Computed values

- delafossite CuInO2 (R-3m): PBEsol+D3(BJ) lowest zone-center optical phonon frequency (negative if imaginary) 124.1 cm-1
- Al2 Ga1 In1 N4 (#38): PBEsol on HSE06 bands + SOC direction-averaged μe at 300 K 1053 cm²/Vs, Tr(μh)/3 at T = 300 K 74.91 cm²/Vs
- Mo2 Nb1 Ta2 W1 (#65): r²SCAN electronic DOS in a window of about ±0.2 eV centered on the Fermi energy 0.663 states/eV per atom, isotropically averaged Drude plasma energy 7.661 eV, ⟨ρλ⟩ (orientational average) 7.302 10⁻¹⁶ Ω m²
- H6 Ir1 Na1 Pb1 (#156): optB88-vdW hole effective mass mh* harmonically averaged over directions 1.052 m_0
- Ag1 Ni4 W1 (#216): HSE calculated VBM–CBM gap 0.00 eV
- Ga2 Ge1 Rb2 Si1 (#187), under biaxial strain of +1% in the (0001) plane: r²SCAN volume 30.0 A^3/atom
- Mn2AlGe (I4mm): r²SCAN (remark: doubtful: the cells may be in different spin or electronic states, so their differences needn't come from the stated change) ΔEf 0.04 eV/atom
- Mg4 Rb1 Sb3 (#123): vdW-DF2 calculated lowest direct bandgap 0.992 eV
- Ir1 Pt4 Ru1 Sc6 (#12): r²SCAN maximum zone-centre phonon frequency ω_max of the modelled cell 298.9 cm-1
- N3 Ta2 Zr1 (#46): HSE calculated VBM–CBM gap 0.00 eV
- Ni6 Si4 Zr1 (#187): BEEF-vdW (remark: doubtful: the average over energy may be far from the value at the Fermi level itself, and can even change the other way) electronic DOS in a window of about ±0.4 eV centered on the Fermi energy 0.522 states/eV per atom
- Pt4 Sc1 Sr2 Y1 Zn2 (#21): GGA-PBEsol (remark: without LO-TO splitting) top zone-centre optical mode 239 cm-1
- H2 Lu1 O2 Y1 (#115): MACE-MPA-0 (machine-learned potential) (remark: without LO-TO splitting) top zone-centre optical mode 1128 cm-1
- TaAu (Cmcm): r²SCAN volume 17.4 A^3/atom
- Ga2 La2 Sc1 (#71): HSE ΔEf -0.53 eV/atom
- TiMo2TaSi4 (Pmm2), -1.5% uniaxial strain along [010]: PET-OMAD-S (machine-learned potential) lowest zone-center optical phonon frequency (negative if imaginary) 69.55 cm-1